Simulation summary

| Formula | Space group | Theory | Result |
|---|---|---|---|
| trigonal TiCoNi | P-3m1, #164 | DFT-r2SCAN | mean Bader effective charge Q$_{B}$ of Ti 1.38 e; mean Bader effective charge Q$_{B}$ of Co -0.76 e; mean Bader effective charge Q$_{B}$ of Ni -0.62 e |
| SnVBr4 | P2/m | r2SCAN+U+rVV10 | mean Bader effective charge Q$_{B}$ of Sn 1.17 e; mean Bader effective charge Q$_{B}$ of V 1.35 e; mean Bader effective charge Q$_{B}$ of Br -0.63 e |
| rhombohedral Ti$_{8}$C$_{3}$ON$_{4}$ | R-3m, #166 | DFT-r2SCAN | mean Bader effective charge Q$_{B}$ of Ti 1.81 e; mean Bader effective charge Q$_{B}$ of C -1.95 e; mean Bader effective charge Q$_{B}$ of O -1.44 e; mean Bader effective charge Q$_{B}$ of N -1.81 e |
| orthorhombic MgZrGaAl | Pmmm, #47 | DFT-r2SCAN | mean Bader effective charge Q$_{B}$ of Mg 1.51 e; mean Bader effective charge Q$_{B}$ of Zr 0.76 e; mean Bader effective charge Q$_{B}$ of Ga -1.47 e; mean Bader effective charge Q$_{B}$ of Al -0.80 e |
| orthorhombic Ti$_{5}$TaCo$_{6}$ | Cmmm, #65 | DFT-r2SCAN | mean Bader effective charge Q$_{B}$ of Ti 1.33 e; mean Bader effective charge Q$_{B}$ of Ta 0.77 e; mean Bader effective charge Q$_{B}$ of Co -1.24 e |
| tetragonal BaCoAl$_{6}$ | P4/mmm, #123 | DFT-r2SCAN | mean Bader effective charge Q$_{B}$ of Ba 1.03 e; mean Bader effective charge Q$_{B}$ of Co -2.97 e; mean Bader effective charge Q$_{B}$ of Al 0.32 e |
| monoclinic IrNb$_{3}$S$_{8}$ | C2/c, #15 | r2SCAN+rVV10 | mean Bader effective charge Q$_{B}$ of Ir 0.45 e; mean Bader effective charge Q$_{B}$ of Nb 1.85 e; mean Bader effective charge Q$_{B}$ of S -0.75 e |
| monoclinic ScNbSi$_{2}$ | P2/c, #13 | DFT-r2SCAN | mean Bader effective charge Q$_{B}$ of Sc 1.43 e; mean Bader effective charge Q$_{B}$ of Nb 0.85 e; mean Bader effective charge Q$_{B}$ of Si -1.14 e |
| tetragonal Fr$_{4}$TiSe$_{4}$ | I-42m, #121 | r2SCAN+rVV10 | mean Bader effective charge Q$_{B}$ of Fr 0.79 e; mean Bader effective charge Q$_{B}$ of Ti 1.66 e; mean Bader effective charge Q$_{B}$ of Se -1.20 e |
| C3H4N3ORbS3 | P-1, No. 2 | r2SCAN+rVV10 | mean Bader effective charge Q$_{B}$ of Rb 0.87 e; mean Bader effective charge Q$_{B}$ of C 0.75 e; mean Bader effective charge Q$_{B}$ of O -1.24 e; mean Bader effective charge Q$_{B}$ of N -1.31 e; mean Bader effective charge Q$_{B}$ of H 0.54 e; mean Bader effective charge Q$_{B}$ of S -0.05 e |
| PrFeGe2O7 | P21/c | r2SCAN+U | mean Bader effective charge Q$_{B}$ of Pr 2.32 e; mean Bader effective charge Q$_{B}$ of Fe 1.95 e; mean Bader effective charge Q$_{B}$ of Ge 2.47 e; mean Bader effective charge Q$_{B}$ of O -1.32 e |
| triclinic Ag$_{7}$CoF$_{12}$ | P-1, #2 | r2SCAN+U | mean Bader effective charge Q$_{B}$ of Ag 0.93 e; mean Bader effective charge Q$_{B}$ of Co 1.95 e; mean Bader effective charge Q$_{B}$ of F -0.71 e |
| monoclinic K$_{2}$Cu$_{2}$MnCl$_{6}$ | C2/m, #12 | r2SCAN+U+rVV10 | mean Bader effective charge Q$_{B}$ of K 0.88 e; mean Bader effective charge Q$_{B}$ of Cu 0.59 e; mean Bader effective charge Q$_{B}$ of Mn 1.45 e; mean Bader effective charge Q$_{B}$ of Cl -0.73 e |
| cubic La$_{4}$O$_{3}$N | Pm-3m, #221 | DFT-r2SCAN | mean Bader effective charge Q$_{B}$ of La 1.58 e; mean Bader effective charge Q$_{B}$ of O -1.48 e; mean Bader effective charge Q$_{B}$ of N -1.88 e |
| monoclinic TlCaO$_{2}$Br | P2$_{1}$/m, #11 | DFT-r2SCAN | mean Bader effective charge Q$_{B}$ of Tl 1.47 e; mean Bader effective charge Q$_{B}$ of Ca 1.61 e; mean Bader effective charge Q$_{B}$ of Br -0.70 e; mean Bader effective charge Q$_{B}$ of O -1.19 e |
| Mn4PdS8 | C2/m | DFT-r2SCAN | mean Bader effective charge Q$_{B}$ of Mn 1.31 e; mean Bader effective charge Q$_{B}$ of Pd 0.46 e; mean Bader effective charge Q$_{B}$ of S -0.71 e |
| Hf5Al3 | P63/mcm | DFT-r2SCAN | mean Bader effective charge Q$_{B}$ of Hf 0.85 e; mean Bader effective charge Q$_{B}$ of Al -1.41 e |
| tetragonal KMnSb | P4/nmm, #129 | r2SCAN+rVV10 | mean Bader effective charge Q$_{B}$ of K 0.74 e; mean Bader effective charge Q$_{B}$ of Mn 0.68 e; mean Bader effective charge Q$_{B}$ of Sb -1.42 e |
| KCeTiO4 | P4/nmm | r2SCAN+U | mean Bader effective charge Q$_{B}$ of K 0.84 e; mean Bader effective charge Q$_{B}$ of Ce 2.11 e; mean Bader effective charge Q$_{B}$ of Ti 2.31 e; mean Bader effective charge Q$_{B}$ of O -1.31 e |
| Sr2LaSe3 | C2/m | r2SCAN+rVV10 | mean Bader effective charge Q$_{B}$ of Sr 1.44 e; mean Bader effective charge Q$_{B}$ of La 1.67 e; mean Bader effective charge Q$_{B}$ of Se -1.52 e |
| monoclinic CH$_{4}$LiO$_{3}$P | P2$_{1}$/c, #14 | r2SCAN+rVV10 | mean Bader effective charge Q$_{B}$ of Li 0.90 e; mean Bader effective charge Q$_{B}$ of H 0.21 e; mean Bader effective charge Q$_{B}$ of C -0.77 e; mean Bader effective charge Q$_{B}$ of P 3.68 e; mean Bader effective charge Q$_{B}$ of O -1.56 e |
| tetragonal La$_{4}$FeRu$_{3}$As$_{4}$O$_{4}$ | P-42m, #111 | DFT-r2SCAN | mean Bader effective charge Q$_{B}$ of La 2.00 e; mean Bader effective charge Q$_{B}$ of Fe 0.44 e; mean Bader effective charge Q$_{B}$ of Ru -0.20 e; mean Bader effective charge Q$_{B}$ of As -0.61 e; mean Bader effective charge Q$_{B}$ of O -1.35 e |
| CaLa2Se4 | Cmcm | r2SCAN+rVV10 | mean Bader effective charge Q$_{B}$ of Ca 1.55 e; mean Bader effective charge Q$_{B}$ of La 1.85 e; mean Bader effective charge Q$_{B}$ of Se -1.31 e |
| tetragonal CaVMnP$_{2}$ | I-4m2, #119 | DFT-r2SCAN | mean Bader effective charge Q$_{B}$ of Ca 1.46 e; mean Bader effective charge Q$_{B}$ of V 1.06 e; mean Bader effective charge Q$_{B}$ of Mn 0.59 e; mean Bader effective charge Q$_{B}$ of P -1.56 e |